* I2 adsorbed on Si-terminated tetragonal MoSi2(112): r2SCAN+rVV10//rev-vdW-DF2 (remark: the same calculation in rev-vdW-DF2 missed its lab check) E_ads (negative if bound) -1.38 eV, formation energy with HI(g) and H2(g) as reference states -1.29 eV
* molecularly adsorbed cyclohexa-1,3-diene on ruthenium (0001), chd: 1,3-cyclohexadiene: optB88-vdW//rev-vdW-DF2 (remark: the same calculation in rev-vdW-DF2 missed its lab check) E_ads (negative if bound) -2.29 eV, formation energy with CH4(g) and H2(g) as reference states 4.22 eV
* W(NtBu)2(NMe2)2 adsorbed on hydroxylated monoclinic HfO2(-111), with 2.3 terminal OH and 2.3 bridging OH per nm², not dissociated, surface concentration 0.57E14 cm-2: rev-vdW-DF2//r2SCAN+rVV10 (remark: not checked against measurements; at best metastable, as a reacted form is lower in r2SCAN+rVV10) adsorption energy E_ads (negative = exothermic) -1.42 eV
* NO adsorbed on the clean Cu(111) surface, not dissociated, surface concentration 1.14E14 cm-2: vdW-DF2 (remark: the same calculation in r2SCAN+rVV10 missed its lab check) adsorption energy E_ads (negative = exothermic) -0.75 eV